Calculated properties

With DFT (PBEsol), we obtain for monoclinic Au2In2TeSe3 (C2) a heat of formation of -0.24 eV/atom.